Relaxed structures from a DFT study of these cases:
- an O vacancy with added H near the interface of Al2O3 on GaN(0001)
- an O vacancy near the interface of Al2O3 on GaN(0001)

They can include metastable forms and reference structures, such as a clean host or a free molecule. Learned potentials proposed many of the starting structures, and made any amorphous part.

A periodic cell (Al52Ga75H5N75O78, charge +2, net moment 1 μB), relaxed in r2SCAN:
285
Lattice="11.4785 0 0 -0.4415 11.47 0 -0.3313 -0.3754 23.6772" pbc="T T T"
N 0.791 10.109 0.037
N 8.717 2.49 0.111
N 2.52 4.013 0.052
N 10.915 4.797 0.09
N 6.53 0.192 0.228
N 0.315 1.709 0.184
N 4.747 6.267 0.188
N 1.669 7.071 0.245
N 6.949 8.57 0.188
N 3.895 9.373 0.182
N 10.049 7.858 0.312
N 9.146 10.904 0.278
Ga 5.129 1.478 0.686
Ga 2.144 2.206 0.697
Ga 2.539 10.644 0.748
Ga 10.466 3.018 0.783
Ga 7.283 3.587 0.783
Ga 4.287 4.469 0.771
Ga 1.235 5.243 0.784
Ga 3.447 7.598 0.827
Ga 5.636 9.87 0.846
Ga 10.961 11.356 0.801
Ga 8.292 0.723 0.862
Ga 9.787 6.078 0.942
Ga 6.388 6.903 0.932
Ga 0.365 8.4 0.853
Ga 8.681 9.117 0.918
N 5.176 1.457 2.666
N 2.102 2.213 2.665
N 10.491 2.987 2.723
N 7.386 3.745 2.702
N 4.292 4.503 2.723
N 1.212 5.273 2.726
N 2.535 10.633 2.707
N 10.944 11.386 2.738
N 8.278 0.709 2.779
N 9.616 6.033 2.813
N 6.508 6.81 2.81
N 3.426 7.573 2.757
N 0.346 8.345 2.776
N 8.715 9.108 2.827
N 5.637 9.872 2.773
Ga 6.496 0.203 3.391
Ga 3.419 0.946 3.354
Ga 0.35 1.704 3.369
Ga 8.734 2.484 3.406
Ga 5.605 3.223 3.37
Ga 2.53 3.981 3.373
Ga 10.956 4.738 3.433
Ga 7.832 5.514 3.401
Ga 4.717 6.275 3.412
Ga 1.659 7.052 3.408
Ga 10.06 7.85 3.444
Ga 3.856 9.37 3.393
Ga 0.792 10.131 3.417
Ga 9.176 10.906 3.422
Ga 6.952 8.617 3.46
N 6.51 0.19 5.326
N 3.416 0.943 5.303
N 0.337 1.699 5.316
N 8.731 2.477 5.34
N 5.635 3.232 5.306
N 2.529 3.99 5.32
N 7.84 5.523 5.328
N 4.746 6.296 5.337
N 1.654 7.047 5.344
N 3.858 9.363 5.331
N 0.775 10.112 5.348
N 10.937 4.754 5.359
N 10.053 7.819 5.367
N 6.958 8.601 5.377
N 9.174 10.891 5.355
Ga 11.383 -0.079 6.007
Ga 8.277 0.686 5.989
Ga 5.175 1.451 5.967
Ga 2.094 2.205 5.984
Ga 10.503 2.964 6.001
Ga 7.397 3.743 5.98
Ga 4.302 4.502 5.951
Ga 1.221 5.268 6.01
Ga 9.604 6.031 5.993
Ga 6.52 6.805 5.978
Ga 3.418 7.578 5.975
Ga 0.343 8.33 6.01
Ga 8.738 9.107 6.01
Ga 5.62 9.883 5.989
Ga 2.534 10.636 5.987
N -0.086 -0.098 7.949
N 8.282 0.671 7.929
N 5.167 1.451 7.902
N 2.088 2.199 7.934
N 10.51 2.954 7.945
N 7.404 3.741 7.916
N 4.309 4.512 7.88
N 9.599 6.023 7.928
N 6.535 6.819 7.908
N 3.418 7.577 7.909
N 0.341 8.313 7.95
N 8.756 9.096 7.944
N 5.624 9.889 7.923
N 2.523 10.627 7.925
N 1.211 5.263 7.965
Ga 5.624 3.231 8.522
Ga 2.565 3.978 8.544
Ga 4.76 6.304 8.501
Ga 6.969 8.622 8.538
Ga 6.501 0.209 8.581
Ga 3.415 0.927 8.584
Ga 0.337 1.665 8.628
Ga 8.731 2.453 8.556
Ga 10.898 4.749 8.59
Ga 7.834 5.531 8.575
Ga 1.672 7.058 8.59
Ga 10.059 7.791 8.6
Ga 3.855 9.366 8.553
Ga 0.78 10.085 8.624
Ga 9.187 10.885 8.601
N 5.621 3.243 10.446
N 4.776 6.323 10.416
N 6.474 0.261 10.528
N 3.39 0.913 10.53
N 8.739 2.453 10.484
N 2.6 3.971 10.493
N 7.807 5.532 10.529
N 10.061 7.754 10.544
N 6.98 8.669 10.464
N 3.849 9.375 10.484
N 9.208 10.89 10.542
N 0.33 1.626 10.607
N 10.874 4.743 10.557
N 1.697 7.028 10.564
N 0.789 10.017 10.58
Ga 7.388 3.716 11.045
Ga 1.226 5.212 10.997
Ga 10.477 2.925 11.14
Ga 4.372 4.559 11.064
Ga 6.503 6.869 11.082
Ga 3.487 7.591 11.093
Ga 8.767 9.112 11.103
Ga 5.623 9.928 11.075
Ga 8.273 0.675 11.194
Ga 5.115 1.519 11.183
Ga 2.107 2.202 11.155
Ga 2.528 10.6 11.206
Ga 9.534 6.02 11.271
Ga 0.334 8.233 11.251
Ga -0.516 11.268 11.312
H 8.317 0.631 12.728
O 1.144 5.005 12.825
O 6.582 7.383 12.848
O 7.317 3.325 12.857
O 4.824 4.795 12.894
O 3.899 7.521 12.891
O 9.077 8.967 12.93
O 5.326 10.016 12.886
O 4.679 1.972 12.972
O 1.827 2.399 12.982
O 10.424 2.987 13.076
O 9.042 6.136 13.125
O 0.23 7.834 13.146
O -0.249 10.703 13.111
O 2.55 10.798 13.081
Al 5.621 3.314 13.724
Al 8.145 7.671 13.66
Al 0.567 3.55 13.762
Al 5.303 8.409 13.806
Al 8.751 2.88 13.862
Al 4.073 6.072 13.896
Al 0.882 6.371 13.905
Al 4.143 10.908 13.96
Al 10.579 9.185 14.072
Al 1.148 11.079 14.315
Al 2.963 2.322 14.356
O 2.47 6.184 14.733
O 8.701 1.327 14.768
O -0.24 5.243 14.817
O 4.131 3.589 14.933
Al 9.391 5.735 14.88
O 6.974 8.628 14.854
O 5.584 0.469 14.993
O 4.267 9.431 14.983
O 8.976 4.036 15.128
O 5.085 6.858 15.087
O 9.654 7.628 15.091
O 0.492 0.734 15.231
O 3.13 0.688 15.161
O 6.673 2.955 15.19
O 0.724 9.547 15.223
O 9.469 10.254 15.235
O 1.45 3.101 15.293
Al 10.208 0.51 15.375
Al 7.062 1.171 15.579
O 7.567 5.965 15.682
Al 7.973 9.654 15.925
Al 6.515 7.332 16.125
Al 7.464 4.222 16.207
Al 4.539 0.843 16.475
Al 2.506 6.532 16.459
Al 0.703 2.028 16.605
Al 4.263 3.948 16.639
Al -0.044 5.158 16.599
O 7.26 11.09 16.562
Al 4.122 9.189 16.671
O 10.388 1.547 16.803
O 0.79 6.684 16.789
O 9.814 5.838 16.932
O 2.681 8.221 16.876
Al 0.978 8.926 16.858
Al 9.607 7.625 16.982
O 7.978 8.299 17.089
O 6.167 1.455 17.203
O 3.808 2.356 17.244
O 5.861 4.511 17.218
O 3.178 5.194 17.401
O 5.37 8.079 17.372
O 10.753 8.89 17.435
O 0.178 3.673 17.497
O 4.013 10.774 17.48
O 8.516 3.815 17.701
Al 9.501 2.423 18
Al 7.125 0.344 18.069
O 1.545 1.437 18.151
O 1.543 9.812 18.458
Al 9.104 5.359 18.57
O 8.489 1.151 18.746
Al 3.234 2.287 18.906
Al 5.804 4.618 18.975
O 9.664 7.168 19.009
Al 5.086 7.681 19.068
Al 10.298 9.349 19.085
Al 1.552 -0.043 19.176
O 5.923 10.767 19.268
O -0.622 11.06 19.274
Al 0.313 3.473 19.352
O 2.149 3.672 19.424
Al 2.916 5.324 19.367
O 4.649 6.001 19.382
O 1.64 6.629 19.443
O 8.71 10.117 19.425
Al 4.105 10.649 19.37
O 10.536 2.227 19.459
O 10.659 4.933 19.502
O 7.453 5.227 19.451
O 3.757 8.805 19.466
O 3.399 0.595 19.607
O 4.808 3.285 19.63
Al 1.933 8.44 19.643
Al 9.868 0.517 19.686
Al -0.225 6.671 19.821
Al 7.13 9.658 19.873
O 6.525 8.053 19.969
O 0.084 8.507 20.079
O 1.578 -0.288 21.128
Al 7.571 5.061 21.184
O 6.705 2.057 21.321
O 0.509 3.608 21.318
O 3.077 5.145 21.309
O 3.98 10.623 21.34
O 9.316 0.644 21.422
Al 5.224 2.936 21.482
O 2.019 8.634 21.471
O 3.432 2.29 21.562
O 8.878 3.871 21.558
O 5.866 4.74 21.61
O 10.823 6.332 21.573
Al 3.164 0.46 21.66
O 7.234 9.731 21.655
Al 2.232 3.643 21.814
Al 10.574 4.534 21.847
O 4.815 7.629 21.76
O 10.027 9.255 21.779
Al 0.472 9.593 21.761
Al 8.307 2.119 21.893
N 7.954 6.716 21.923
Al 6.594 8.055 21.899
Al 4.512 5.88 21.995
Al 3.647 8.999 21.994
Al 9.656 7.52 22.145
Al 8.758 10.472 22.13
H -0.037 1.316 22.84
H 6.223 -0.222 22.883
H 7.877 6.457 22.913
H 1.335 6.735 22.902
N 3.079 0.525 23.646
N 5.252 2.883 23.666

A periodic cell (Al52Ga75H5N75O78, charge +1), relaxed in r2SCAN:
285
Lattice="11.4785 0 0 -0.4415 11.47 0 -0.3313 -0.3754 23.6772" pbc="T T T"
N 3.395 0.913 0.012
N 2.515 4.04 0.082
N 6.957 8.587 0.111
N 0.805 10.111 0.107
N 0.324 1.705 0.208
N 8.745 2.452 0.156
N 10.96 4.804 0.176
N 4.729 6.312 0.156
N 3.892 9.379 0.194
N 9.118 10.899 0.247
N 6.511 0.197 0.264
N 1.668 7.083 0.268
N 10.013 7.842 0.293
Ga 5.132 1.499 0.704
Ga 2.141 2.228 0.724
Ga 7.342 3.734 0.688
Ga 4.299 4.505 0.748
Ga 6.555 6.774 0.707
Ga 10.482 3.025 0.814
Ga 1.228 5.27 0.84
Ga 9.559 6.021 0.783
Ga 3.46 7.601 0.841
Ga 0.309 8.364 0.84
Ga 5.656 9.834 0.832
Ga 2.543 10.645 0.788
Ga 10.931 11.344 0.797
Ga 8.286 0.719 0.873
Ga 8.668 9.1 0.883
N 5.169 1.457 2.684
N 2.096 2.221 2.692
N 7.381 3.743 2.673
N 4.295 4.507 2.711
N 9.587 6.022 2.744
N 6.524 6.795 2.691
N 2.531 10.635 2.742
N 10.93 11.386 2.745
N 8.272 0.7 2.796
N 10.49 2.985 2.751
N 1.217 5.279 2.774
N 3.422 7.577 2.773
N 0.334 8.337 2.78
N 8.705 9.105 2.81
N 5.633 9.861 2.772
Ga 5.624 3.232 3.342
Ga 6.492 0.191 3.38
Ga 3.414 0.952 3.362
Ga 0.339 1.703 3.375
Ga 8.71 2.494 3.381
Ga 2.539 3.992 3.379
Ga 10.923 4.768 3.399
Ga 7.822 5.515 3.361
Ga 4.759 6.289 3.354
Ga 1.657 7.062 3.414
Ga 10.036 7.811 3.392
Ga 6.943 8.571 3.402
Ga 3.858 9.367 3.394
Ga 0.774 10.121 3.408
Ga 9.163 10.89 3.414
N 6.501 0.183 5.331
N 3.405 0.94 5.32
N 0.33 1.694 5.332
N 8.719 2.477 5.337
N 5.627 3.231 5.303
N 2.527 3.989 5.339
N 7.826 5.52 5.318
N 4.747 6.294 5.315
N 10.041 7.809 5.349
N 3.852 9.358 5.344
N 10.922 4.757 5.355
N 1.648 7.049 5.362
N 6.949 8.584 5.352
N 0.764 10.107 5.357
N 9.167 10.881 5.361
Ga 4.303 4.506 5.939
Ga 11.372 -0.084 6.004
Ga 8.275 0.685 5.967
Ga 5.169 1.452 5.952
Ga 2.086 2.204 5.984
Ga 10.49 2.966 5.983
Ga 7.388 3.743 5.965
Ga 1.206 5.266 5.997
Ga 9.586 6.028 5.976
Ga 6.513 6.797 5.966
Ga 3.419 7.567 5.963
Ga 0.322 8.323 5.999
Ga 8.724 9.091 5.985
Ga 5.621 9.867 5.969
Ga 2.525 10.629 5.982
N 8.285 0.67 7.92
N 5.156 1.448 7.9
N 2.076 2.194 7.947
N 10.498 2.948 7.947
N 7.392 3.738 7.922
N 4.301 4.509 7.891
N 9.575 6.019 7.933
N 6.519 6.81 7.918
N 3.41 7.567 7.919
N 8.739 9.087 7.943
N 5.617 9.875 7.923
N 2.512 10.62 7.935
N -0.096 -0.102 7.964
N 1.195 5.259 7.975
N 0.323 8.306 7.961
Ga 6.504 0.205 8.537
Ga 5.617 3.222 8.519
Ga 2.552 3.973 8.539
Ga 4.749 6.298 8.511
Ga 6.958 8.608 8.539
Ga 3.845 9.36 8.545
Ga 3.405 0.923 8.582
Ga 0.326 1.665 8.63
Ga 8.719 2.451 8.551
Ga 10.876 4.744 8.575
Ga 7.815 5.523 8.583
Ga 1.66 7.054 8.585
Ga 10.037 7.785 8.598
Ga 0.768 10.08 8.623
Ga 9.174 10.875 8.593
N 4.758 6.313 10.448
N 6.494 0.258 10.477
N 3.386 0.91 10.541
N 8.721 2.452 10.493
N 5.609 3.224 10.46
N 2.581 3.964 10.503
N 10.84 4.736 10.548
N 6.958 8.655 10.489
N 3.837 9.372 10.495
N 9.195 10.875 10.55
N 0.322 1.626 10.633
N 7.775 5.524 10.563
N 1.687 7.024 10.587
N 10.032 7.746 10.561
N 0.775 10.011 10.593
Ga 1.195 5.2 10.981
Ga 5.613 9.956 11.032
Ga 10.454 2.922 11.148
Ga 7.368 3.699 11.085
Ga 4.357 4.535 11.058
Ga 6.482 6.868 11.117
Ga 3.477 7.593 11.106
Ga 8.744 9.104 11.125
Ga 8.269 0.671 11.19
Ga 5.139 1.477 11.157
Ga 2.103 2.196 11.181
Ga 0.309 8.226 11.247
Ga 2.512 10.601 11.218
Ga 9.511 6.006 11.28
Ga -0.532 11.265 11.311
H 8.308 0.639 12.729
O 1.002 4.981 12.795
O 7.291 3.284 12.908
O 4.796 4.704 12.911
O 6.525 7.408 12.921
O 3.974 7.555 12.929
O 5.336 10.182 12.853
O 4.846 1.705 13.007
O 1.859 2.421 13.025
O 9.002 8.951 12.976
O 10.383 2.953 13.105
O 0.149 7.816 13.146
O -0.293 10.701 13.126
O 2.526 10.806 13.092
O 8.99 6.096 13.161
Al 8.115 7.625 13.721
Al 5.29 8.621 13.708
Al 5.602 3.185 13.778
Al 0.517 3.538 13.762
Al 4.052 6.031 13.841
Al 8.72 2.838 13.913
Al 0.806 6.347 13.895
Al 4.135 11.171 13.942
Al 10.548 9.193 14.057
Al 1.137 11.037 14.328
Al 2.837 2.334 14.522
O 2.424 6.139 14.576
O 8.686 1.29 14.835
O -0.279 5.218 14.842
Al 9.379 5.671 14.909
O 4.128 3.498 14.97
O 6.884 8.503 15.001
O 4.321 9.501 14.964
O 5.628 0.474 15.137
O 9.552 7.591 15.104
O 3.166 0.679 15.168
O 8.917 4.007 15.183
O 0.689 9.488 15.195
O 0.499 0.694 15.273
O 6.64 2.941 15.292
O 1.376 3.101 15.315
O 9.426 10.21 15.289
Al 10.21 0.477 15.42
O 4.744 6.505 15.402
Al 7.098 1.154 15.736
O 7.503 5.955 15.776
Al 7.92 9.609 15.991
Al 6.243 7.14 16.115
Al 7.433 4.202 16.318
Al 2.771 6.548 16.278
Al 4.613 0.876 16.592
Al 0.036 5.208 16.631
O 0.932 6.738 16.596
Al 0.683 2.049 16.661
Al 4.344 3.988 16.682
Al 4.174 9.275 16.674
O 7.247 11.022 16.673
O 10.385 1.574 16.808
O 2.774 8.244 16.809
Al 1.024 8.699 16.754
Al 9.631 7.562 16.913
O 9.864 5.825 16.985
O 3.89 2.39 17.287
O 8.083 8.363 17.291
O 6.262 1.429 17.351
O 5.907 4.538 17.402
O 3.167 5.192 17.363
O 5.397 8.109 17.398
O 10.82 8.722 17.42
O 0.215 3.703 17.504
O 4.035 10.805 17.547
O 8.508 3.814 17.779
Al 9.502 2.418 18.032
O 1.626 1.471 18.1
Al 7.156 0.238 18.242
O 1.406 9.785 18.46
Al 9.054 5.269 18.746
O 8.574 1.084 18.775
Al 3.296 2.347 18.953
Al 10.683 9.582 18.95
O 9.393 7.089 19.097
Al 8.142 8.393 19.108
O -0.09 -0.194 19.19
Al 1.668 0.03 19.156
Al 5.826 4.655 19.233
Al 5.078 7.761 19.151
Al 2.882 5.387 19.329
Al 0.339 3.566 19.376
O 2.172 3.716 19.396
O 10.727 5.031 19.427
O 4.607 6.064 19.36
O 1.591 6.672 19.401
O 8.966 9.882 19.42
O 10.564 2.31 19.464
O 3.723 8.873 19.465
Al 4.168 10.702 19.477
O 5.914 10.853 19.501
O 3.403 0.623 19.618
Al 9.958 0.604 19.741
O 4.815 3.238 19.703
Al 1.909 8.458 19.672
O 7.519 5.095 19.794
Al -0.282 6.707 19.9
O 6.649 8.006 19.881
O 0.039 8.486 20.069
H 6.632 10.396 20.747
O 1.569 -0.27 21.14
O 0.541 3.711 21.308
O 2.993 5.248 21.293
O 9.356 0.652 21.419
O 6.919 2.689 21.437
O 3.939 10.682 21.405
O 5.66 4.839 21.506
O 2.006 8.666 21.484
O 3.379 2.324 21.586
Al 5.156 3.025 21.591
O 9.132 3.79 21.587
Al 7.467 4.585 21.619
O 10.671 6.372 21.596
O 4.873 7.734 21.647
O 7.053 10.002 21.61
Al 3.118 0.492 21.739
Al 6.769 8.179 21.808
Al 2.229 3.722 21.86
O 10.116 9.369 21.851
Al 0.47 9.639 21.866
Al 8.49 2.147 21.979
Al 10.646 4.587 21.994
Al 4.431 6.012 21.976
Al 3.653 9.038 22.019
Al 9.456 7.631 22.131
Al 8.728 10.456 22.079
H 6.223 -0.256 22.924
H -0.024 1.319 22.865
H 1.342 6.729 22.925
N 7.526 5.108 23.61
N 5.243 2.875 23.65

A periodic cell (Al52Ga75H5N75O78, charge +1), relaxed in r2SCAN:
285
Lattice="11.4785 0 0 -0.4415 11.47 0 -0.3313 -0.3754 23.6772" pbc="T T T"
N 0.792 10.098 0.046
N 8.709 2.517 0.119
N 2.511 4.02 0.069
N 10.893 4.811 0.121
N 6.536 0.178 0.236
N 0.322 1.706 0.192
N 4.787 6.264 0.199
N 6.958 8.535 0.192
N 3.904 9.368 0.19
N 1.688 7.068 0.255
N 10.038 7.829 0.317
N 9.145 10.912 0.289
Ga 5.164 1.501 0.683
Ga 2.152 2.206 0.703
Ga 10.463 3.021 0.784
Ga 7.343 3.796 0.755
Ga 4.298 4.472 0.767
Ga 1.205 5.254 0.798
Ga 3.487 7.58 0.832
Ga 5.66 9.835 0.848
Ga 2.548 10.64 0.752
Ga 10.963 11.351 0.806
Ga 8.287 0.755 0.862
Ga 9.56 6.017 0.909
Ga 6.56 6.744 0.895
Ga 0.35 8.368 0.853
Ga 8.683 9.106 0.909
N 5.183 1.458 2.668
N 2.106 2.212 2.671
N 10.494 2.984 2.728
N 7.391 3.749 2.72
N 4.297 4.5 2.724
N 1.215 5.272 2.738
N 2.539 10.632 2.712
N 10.949 11.385 2.743
N 8.282 0.71 2.782
N 9.609 6.028 2.822
N 6.519 6.802 2.815
N 3.432 7.57 2.763
N 0.35 8.341 2.78
N 8.719 9.105 2.825
N 5.643 9.868 2.777
Ga 3.427 0.947 3.348
Ga 6.501 0.2 3.382
Ga 0.35 1.705 3.367
Ga 8.727 2.491 3.398
Ga 5.623 3.224 3.359
Ga 2.537 3.983 3.369
Ga 10.947 4.749 3.42
Ga 7.834 5.511 3.429
Ga 4.739 6.278 3.397
Ga 1.666 7.051 3.405
Ga 10.059 7.831 3.427
Ga 6.953 8.597 3.445
Ga 3.863 9.367 3.388
Ga 0.794 10.126 3.411
Ga 9.175 10.901 3.413
N 6.513 0.189 5.325
N 3.419 0.941 5.304
N 0.341 1.698 5.319
N 8.734 2.475 5.343
N 5.637 3.23 5.309
N 2.533 3.988 5.323
N 4.749 6.294 5.336
N 1.657 7.046 5.347
N 3.862 9.361 5.332
N 0.778 10.111 5.349
N 10.939 4.752 5.359
N 7.843 5.521 5.357
N 10.057 7.817 5.364
N 6.961 8.599 5.374
N 9.177 10.889 5.354
Ga 4.306 4.501 5.944
Ga 11.385 -0.08 5.999
Ga 8.281 0.685 5.981
Ga 5.179 1.451 5.961
Ga 2.098 2.204 5.978
Ga 10.505 2.965 5.995
Ga 7.398 3.738 5.98
Ga 1.222 5.265 6.003
Ga 9.61 6.03 5.992
Ga 6.521 6.805 5.977
Ga 3.422 7.574 5.968
Ga 0.343 8.327 6.002
Ga 8.741 9.103 5.999
Ga 5.626 9.88 5.98
Ga 2.538 10.634 5.981
N -0.083 -0.098 7.948
N 8.284 0.669 7.928
N 5.169 1.45 7.902
N 2.09 2.198 7.934
N 10.512 2.953 7.946
N 7.406 3.738 7.922
N 4.31 4.511 7.88
N 9.603 6.022 7.933
N 6.534 6.819 7.912
N 3.42 7.576 7.908
N 0.343 8.312 7.948
N 8.759 9.094 7.941
N 5.625 9.888 7.921
N 2.525 10.627 7.924
N 1.213 5.261 7.965
Ga 5.625 3.23 8.518
Ga 2.567 3.977 8.54
Ga 4.761 6.303 8.497
Ga 6.971 8.622 8.532
Ga 3.857 9.365 8.547
Ga 6.503 0.208 8.576
Ga 3.417 0.927 8.58
Ga 0.34 1.665 8.623
Ga 8.733 2.45 8.551
Ga 10.901 4.748 8.588
Ga 7.836 5.53 8.569
Ga 1.673 7.057 8.584
Ga 10.061 7.791 8.595
Ga 0.782 10.084 8.616
Ga 9.188 10.883 8.592
N 5.62 3.244 10.445
N 4.775 6.322 10.415
N 6.475 0.259 10.526
N 3.391 0.914 10.53
N 8.739 2.451 10.483
N 2.6 3.97 10.494
N 7.808 5.532 10.527
N 10.064 7.754 10.543
N 6.981 8.669 10.461
N 3.85 9.374 10.482
N 9.209 10.889 10.536
N 0.333 1.626 10.608
N 10.876 4.742 10.559
N 1.696 7.027 10.562
N 0.792 10.016 10.576
Ga 7.388 3.716 11.041
Ga 1.227 5.212 10.996
Ga 10.477 2.924 11.137
Ga 4.371 4.559 11.065
Ga 6.504 6.868 11.076
Ga 3.486 7.589 11.091
Ga 8.768 9.111 11.097
Ga 5.624 9.926 11.074
Ga 8.274 0.673 11.188
Ga 5.117 1.52 11.182
Ga 2.109 2.203 11.159
Ga 0.335 8.233 11.249
Ga 2.53 10.601 11.2
Ga 9.534 6.02 11.269
Ga -0.516 11.267 11.303
H 8.319 0.629 12.723
O 1.148 5.008 12.827
O 6.579 7.383 12.842
O 7.313 3.329 12.855
O 4.811 4.796 12.899
O 3.887 7.516 12.892
O 9.073 8.965 12.926
O 5.323 10.007 12.886
O 4.687 1.971 12.968
O 1.825 2.405 12.99
O 10.42 2.985 13.073
O 9.04 6.137 13.125
O -0.251 10.699 13.101
O 2.55 10.805 13.077
O 0.232 7.837 13.15
Al 5.615 3.315 13.724
Al 8.14 7.671 13.656
Al 0.556 3.557 13.767
Al 5.297 8.398 13.807
Al 8.746 2.877 13.857
Al 4.056 6.071 13.905
Al 0.874 6.369 13.912
Al 4.142 10.898 13.958
Al 10.574 9.183 14.067
Al 1.143 11.096 14.298
Al 2.945 2.334 14.378
O 8.692 1.325 14.763
O -0.25 5.229 14.808
O 2.456 6.193 14.75
O 4.125 3.594 14.938
Al 9.379 5.735 14.885
O 6.972 8.626 14.851
O 5.574 0.463 14.993
O 4.256 9.423 14.984
O 8.972 4.029 15.124
O 5.087 6.861 15.076
O 9.665 7.631 15.088
O 0.474 0.748 15.203
O 3.113 0.696 15.166
O 6.665 2.95 15.189
O 0.728 9.578 15.223
O 9.463 10.248 15.226
O 1.437 3.106 15.303
Al 10.195 0.502 15.368
Al 7.054 1.165 15.579
O 7.553 5.955 15.661
Al 7.973 9.646 15.928
Al 6.514 7.327 16.122
Al 7.462 4.214 16.209
Al 4.531 0.838 16.479
Al 2.463 6.518 16.486
Al 0.69 2.005 16.608
Al 4.269 3.948 16.648
Al -0.077 5.108 16.597
O 7.26 11.087 16.561
Al 4.104 9.175 16.673
O 10.38 1.494 16.817
O 0.767 6.598 16.843
O 9.786 5.829 16.903
O 2.639 8.223 16.871
Al 0.986 9.029 16.876
Al 9.631 7.624 16.988
O 7.986 8.283 17.077
O 6.164 1.446 17.201
O 3.808 2.355 17.247
O 5.869 4.504 17.227
O 3.19 5.194 17.403
O 5.36 8.071 17.364
O 10.766 8.911 17.431
O 0.119 3.617 17.49
O 4.001 10.767 17.474
O 8.522 3.803 17.693
Al 9.528 2.424 18.002
Al 7.134 0.348 18.072
O 1.544 1.421 18.14
O 1.551 9.842 18.471
Al 9.104 5.359 18.554
O 8.494 1.16 18.747
Al 3.246 2.298 18.918
Al 5.805 4.62 18.991
O 9.681 7.183 18.973
Al 5.085 7.684 19.07
Al 10.29 9.342 19.095
Al 1.546 -0.027 19.203
O 5.918 10.777 19.266
O -0.625 11.054 19.297
Al 0.306 3.482 19.365
O 2.137 3.676 19.401
O 10.675 4.951 19.443
O 7.464 5.229 19.437
Al 2.925 5.32 19.38
O 4.652 6.005 19.374
O 3.753 8.81 19.446
O 8.699 10.118 19.406
Al 4.099 10.654 19.372
O 10.544 2.221 19.475
O 1.66 6.634 19.456
O 3.401 0.604 19.611
O 4.795 3.291 19.631
Al 1.936 8.443 19.65
Al 9.862 0.516 19.696
Al -0.214 6.667 19.805
Al 7.123 9.67 19.884
O 6.521 8.067 19.962
O 0.091 8.503 20.07
O 1.581 -0.277 21.141
Al 7.586 5.072 21.175
O 6.712 2.075 21.304
O 0.51 3.639 21.319
O 3.091 5.138 21.313
O 3.978 10.621 21.336
O 9.307 0.643 21.428
Al 5.231 2.948 21.517
O 8.893 3.88 21.546
O 2.023 8.648 21.471
O 3.426 2.298 21.567
O 5.872 4.754 21.578
O 10.819 6.325 21.555
Al 3.171 0.466 21.679
O 4.813 7.633 21.749
O 7.234 9.739 21.66
Al 2.23 3.652 21.844
O 10.03 9.259 21.773
Al 0.474 9.6 21.777
Al 8.305 2.13 21.91
Al 10.575 4.54 21.905
N 7.967 6.737 21.88
Al 6.599 8.056 21.912
Al 4.522 5.883 22.015
Al 3.65 9.001 22.01
Al 8.758 10.475 22.148
Al 9.663 7.518 22.156
H -0.031 1.311 22.848
H 6.233 -0.235 22.892
H 7.886 6.45 22.865
H 1.352 6.729 22.911
N 3.095 0.528 23.655
N 5.281 2.902 23.663
